crystal	system	functional	remark	result
SiOCH, modeled as methylated amorphous SiO2 with 2.8 Si-CH3 and 1.4 OH per nm²	reaction [CHO2]* + Ru(EtCp)2 → EtCp* + [CHO2]Ru(EtCp) (Ru(EtCp)2 = bis(ethylcyclopentadienyl)ruthenium) at a full inhibitor layer of HCOOH (bound by HCOOH + OH* → CHO2* + H2O; 1.4 per nm²), less one molecule per cell,, 1.45 nm² of surface per supercell	ωB97M-V//r²SCAN+rVV10	not checked against measurements; from a constrained structure, not a true saddle; one patch of a glass that a learned potential made; the slab may have a lower form	transition-state energy (relative to the separated reactants) 3.03 eV; activation barrier (from the adsorbed state) 3.77 eV
bare Ru(0001) slab	reaction MoO2Cl2 → MoO2Cl2* (between the inhibitors) at a full inhibitor layer of trimethoxy(propyl)silane (bound by Si(nPr)(OMe)3 → SiC6H15O3* + ½ H2; 1.9 per nm²), 1.57 nm² of surface per supercell	rev-vdW-DF2//r²SCAN+rVV10	not checked against measurements; the inhibitors move aside, over an unknown barrier; the top may be a constrained point on the way into the layer	transition-state energy (relative to the separated reactants) -0.13 eV
bare C54 TiSi2(001) surface	reaction [C6H6N]* + Hf(NMe2)4 → NMe2* + [C6H6N]Hf(NMe2)3 (Hf(NMe2)4 = tetrakis(dimethylamido)hafnium) at a full inhibitor layer of aniline (bound by aniline → C6H6N* + H*; 4.5 per nm²), 1.57 nm² of surface per supercell	rev-vdW-DF2//r²SCAN+rVV10	not checked against measurements; a surface atom is drawn up, over an unknown barrier; an inhibitor lifts off the surface, over an unknown barrier; from a constrained structure, not a true saddle; the slab has a lower form	transition-state energy (relative to the separated reactants) 4.17 eV; activation barrier (from the adsorbed state) 4.71 eV
OH-terminated amorphous Ta2O5 (4.7 OH nm⁻²)	reaction [C6H5N]H* + MoO2Cl2 → [C6H5N]MoOCl2(OH)* at a full inhibitor layer of aniline (bound by aniline + OH* → C6H6N* + H2O; 3.9 per nm²), 1.27 nm² of surface per supercell	rev-vdW-DF2//r²SCAN+rVV10	not checked against measurements; one patch of a glass that a learned potential made; the slab has a lower form	transition-state energy (relative to the separated reactants) 1.18 eV; activation barrier (from the adsorbed state) 1.62 eV; reaction energy (from the separated reactants to the adsorbed products) 0.54 eV
bare Cu(111)	reaction [C2H3O2]* + AlMe2(OiPr) → Me* + [C2H3O2]AlMe(OiPr)* (AlMe2(OiPr) = isopropoxodimethylaluminium) at a full inhibitor layer of acetic acid (bound by AcOH → C2H3O2* + ½ H2; 6.7 per nm²), 1.48 nm² cell	optB88-vdW//r²SCAN+rVV10	not checked against measurements; from a constrained structure, not a true saddle	transition-state energy (relative to the separated reactants) -0.01 eV; activation barrier (from the adsorbed state) 0.65 eV
hydrogenated amorphous carbon (a-C:H) with 36% H (modelled as C96H54)	reaction C=C + H2O → C(OH)-CH of one molecule with one C=C bond, lowest found in a search over such bonds	r²SCAN on r²SCAN+rVV10 geometries	barely checked against measurements; the glass is a bond-switching model; probably about 0.2 eV too low, to judge by coupled cluster on molecules	transition-state energy (relative to the free gas and the empty glass) 1.65 eV
OH-terminated amorphous Al2O3 (7.2 OH nm⁻²)	reaction O-H* + Mo(NMe2)4 → O-Mo(NMe2)3* + HNMe2 (Mo(NMe2)4 = tetrakis(dimethylamido)molybdenum) at a full inhibitor layer of acetylacetone (enol) (bound by Hacac + OH* → C5H7O2* + H2O; 3.6 per nm²), less one molecule per cell,, 1.11 nm² of surface per supercell	rev-vdW-DF2//r²SCAN+rVV10	not checked against measurements; one patch of a glass that a learned potential made; the slab has a lower form	transition-state energy (relative to the separated reactants) 1.80 eV; activation barrier (from the adsorbed state) 2.42 eV; shift of the transition-state energy by the inhibitor (inhibited less uninhibited surface, each at its best site) 2.69 eV; reaction energy (from the separated reactants to the adsorbed products) 1.25 eV; reaction energy (from the separated reactants to the separated products) 1.35 eV
β-Si3N4(0001) slab carrying 6.0 OH and 6.0 NH surface groups per nm²	reaction O-H* + Hf(NMe2)4 → O-Hf(NMe2)3* + HNMe2 (Hf(NMe2)4 = tetrakis(dimethylamido)hafnium) at a full inhibitor layer of bis(dimethylamino)dimethylsilane (bound by SiMe2(NMe2)2 + H* → SiC4H12N* + C2H7N; 2.0 per nm²), less one molecule per cell,, 1.50 nm² of surface per supercell	rev-vdW-DF2//r²SCAN+rVV10	not checked against measurements; an unconfirmed saddle; the slab has a lower form	transition-state energy (relative to the separated reactants) -1.01 eV; activation barrier (from the adsorbed state) 0.00 eV; shift of the transition-state energy by the inhibitor (inhibited less uninhibited surface, each at its best site) -0.14 eV
Si0.5Ge0.5(100)(2×1) with one F per dimer atom	etch step (*Ge)2(*SiF)GeF + F(g) → (*Ge)2GeF2 + *SiF• (F• breaking the Ge-Si dimer bond, from the Ge side), periodic surface cell, 1.22 nm² in area	HSE06-D3(BJ)//r²SCAN+rVV10 with a ωB97M-V cluster correction	r2SCAN+rVV10 missed its lab check on barriers; a barrierless path may exist; its electronic state is in doubt; one random arrangement of the alloy; semilocal DFT tends to lower or remove radicals' barriers	transition-state energy (relative to the separated reactants) -2.46 eV; reverse barrier 0.63 eV
amorphous SiO2 with one OH group per six Si atoms (Si36O75H6 model)	reaction Si-OH + NH3 → Si-NH2 + H2O of one molecule with one Si-OH bond, for a single site chosen for its low-energy transition state, bond length 1.61 Å, the Si under attack bound to 4 O and the departing O to 1 H and 1 Si at 125° to that bond	r²SCAN on r²SCAN+rVV10 geometries	barely checked against measurements; the glass is a bond-switching model; probably about 0.2 eV too low, to judge by coupled cluster on molecules	transition-state energy (relative to the free gas and the empty glass) 1.16 eV
bare W(110) slab	reaction [C4H7O]* + MoOCl4 → Cl* + [C4H7O]MoOCl3* at a full inhibitor layer of butanal (bound by butanal → C4H7O* + ½ H2; 4.0 per nm²), 1.48 nm² of surface per supercell	rev-vdW-DF2//r²SCAN+rVV10	not checked against measurements; the top may be a constrained point on the way into the layer	transition-state energy (relative to the separated reactants) -0.78 eV
OH-covered Cu2O(100) (5.6 bridging OH per nm²), a model for native Cu oxide	reaction [C6H6N]* + Ru(EtCp)2 → EtCp* + [C6H6N]Ru(EtCp) (Ru(EtCp)2 = bis(ethylcyclopentadienyl)ruthenium) at a full inhibitor layer of aniline (bound by aniline + OH* → C6H6N* + H2O; 4.2 per nm²), less one molecule per cell,, 1.43 nm² of surface per supercell	optB88-vdW//r²SCAN+rVV10	not checked against measurements; a surface atom is drawn up, over an unknown barrier; from a constrained structure, not a true saddle	transition-state energy (relative to the separated reactants) 3.79 eV; activation barrier (from the adsorbed state) 4.79 eV
fluorosilicate glass (SiOF) with 7% F (modelled as Si36F8O68)	reaction Si-F + HCl → Si-Cl + HF of one molecule with one Si-F bond, at one 1.58 Å bond picked for a low transition state, with the attacked Si bonded to F at 1.58, O at 1.61, O at 1.61 and O at 1.61 Å, and the leaving F to 1 Si	r²SCAN+rVV10	barely checked against measurements; the glass is a bond-switching model; probably about 0.2 eV too low, to judge by coupled cluster on molecules	transition-state energy (relative to the free gas and the empty glass) 1.44 eV; activation barrier (from the molecule's lowest state beside the bond) 1.84 eV
bare Pt(111)	reaction Ru(tmm)(CO)3 → Ru(tmm)(CO)2* + CO* (Ru(tmm)(CO)3 = tricarbonyl(trimethylenemethane)ruthenium) at a full inhibitor layer of trimethoxy(propyl)silane (bound by Si(nPr)(OMe)3 → SiC6H15O3* + ½ H2; 1.8 per nm²), less one molecule per cell,, 1.67 nm² cell	r²SCAN+rVV10	not checked against measurements	transition-state energy (relative to the separated reactants) -3.43 eV; activation barrier (from the adsorbed state) 0.30 eV; shift of the transition-state energy by the inhibitor (inhibited less uninhibited surface, each at its best site) 0.27 eV; reaction energy (from the separated reactants to the adsorbed products) -3.68 eV
amorphous SiCN:H with a hydrogen content of 39 at.% (simulation cell Si36N22C28H54)	reaction Si-C + H2O → Si-OH + H-C of one molecule with one Si-C bond, a single typical 1.89 Å bond between the attacked Si (bound to 3 N, 1 C) and the leaving C (bound to 2 H, 2 Si, angles to the bond 107°, 110°, 115°)	r²SCAN on r²SCAN+rVV10 geometries	barely checked against measurements; the glass is a bond-switching model; probably about 0.2 eV too low, to judge by coupled cluster on molecules	transition-state energy (relative to the free gas and the empty glass) 2.58 eV; activation barrier (from the molecule's lowest state beside the bond) 2.86 eV
clean TiN (100) facet	reaction MoCp2H2 → MoH2(C5H5)* + C5H5* (MoCp2H2 = bis(cyclopentadienyl)dihydridomolybdenum) at a full inhibitor layer of bis(dimethylamino)dimethylsilane (bound by SiMe2(NMe2)2 → SiC4H12N* + C2H6N*; 1.1 per nm²), 1.78 nm² of surface per supercell	rev-vdW-DF2//r²SCAN+rVV10	not checked against measurements	transition-state energy (relative to the separated reactants) 1.98 eV; shift of the transition-state energy by the inhibitor (inhibited less uninhibited surface, each at its best site) 3.66 eV; reaction energy (from the separated reactants to the adsorbed products) 0.22 eV
organosilicate glass (SiCOH) with one methyl group to three Si (modelled as Si30C10O55H30)	reaction Si-CH3 + H2 → Si-H + CH4 of one molecule with one Si-CH3 bond, mean over 3 typical bonds	PBE0-D3(BJ) on r²SCAN+rVV10 geometries	barely checked against measurements; the glass is a bond-switching model; probably about 0.2 eV too low, to judge by coupled cluster on molecules	transition-state energy (relative to the free gas and the empty glass) 2.94 eV; activation barrier (from the molecule's lowest state beside the bond) 3.01 eV
porous OSG (SiCOH) with CH3/Si = 2/3 (Si27C18O45H54 cell)	reaction Si-O + H2O → Si-OH + H-O of one molecule with one Si-O bond, at one 1.63 Å bond selected for a low product energy, attacked Si coordinated by 3 O and 1 C, leaving O by 2 Si, Si–O–Si angle 160°	PBE0-D3(BJ) on r²SCAN+rVV10 geometries	barely checked against measurements; the glass is a bond-switching model; probably about 0.2 eV too low, to judge by coupled cluster on molecules	transition-state energy (relative to the free gas and the empty glass) 1.47 eV; activation barrier (from the molecule's lowest state beside the bond) 1.70 eV
Si32C16O48H32 model of organosilicate glass (SiCOH) in which one bridge in four is CH2	reaction Si-C + HF → Si-F + H-C of one molecule with one Si-C bond, attack on Si bonded to 2 O and 2 C, cleaving one 1.86 Å bond to C that carries 2 H and 2 Si, at 105°, 106° and 126° to that bond, site chosen for low TS energy	rev-vdW-DF2 on r²SCAN+rVV10 geometries	barely checked against measurements; the glass is a bond-switching model; probably about 0.2 eV too low, to judge by coupled cluster on molecules	transition-state energy (relative to the free gas and the empty glass) 1.20 eV; activation barrier (from the molecule's lowest state beside the bond) 1.56 eV
hydroxylated monoclinic ZrO2 (-111) surface with a bridging OH density of 4.5 nm⁻²	reaction O-H* + Ru(EtCp)2 → O-Ru(EtCp)* + EtCpH (Ru(EtCp)2 = bis(ethylcyclopentadienyl)ruthenium) at a full inhibitor layer of butanal (bound by butanal + H* → C4H9O*; 3.0 per nm²), 1.33 nm² of surface per supercell	optB88-vdW//r²SCAN+rVV10	not checked against measurements; from a constrained structure, not a true saddle	transition-state energy (relative to the separated reactants) 2.78 eV; activation barrier (from the adsorbed state) 3.66 eV; shift of the transition-state energy by the inhibitor (inhibited less uninhibited surface, each at its best site) 2.24 eV
bare Mo(110) slab	reaction MoOCl4 → MoOCl3* + Cl* at a full inhibitor layer of acetic acid (bound by AcOH → C2H3O* + O* + ½ H2; 3.9 per nm²), less one molecule per cell,, 1.54 nm² of surface per supercell	rev-vdW-DF2//r²SCAN+rVV10	not checked against measurements; from a constrained structure, not a true saddle	transition-state energy (relative to the separated reactants) -2.98 eV; activation barrier (from the adsorbed state) 0.07 eV
OH-terminated amorphous HfO2 (6.7 OH nm⁻²)	reaction O-H* + Hf(OtBu)4 → O-Hf(OtBu)3* + tBuOH (Hf(OtBu)4 = tetrakis(tert-butoxo)hafnium) at a full inhibitor layer of acetylacetone (enol) (bound by Hacac + OH* → C5H7O2* + H2O; 3.3 per nm²), 1.19 nm² of surface per supercell	HSE06-D3(BJ)//r²SCAN+rVV10	not checked against measurements; from a constrained structure, not a true saddle; one patch of a glass that a learned potential made	transition-state energy (relative to the separated reactants) 3.24 eV; shift of the transition-state energy by the inhibitor (inhibited less uninhibited surface, each at its best site) 5.37 eV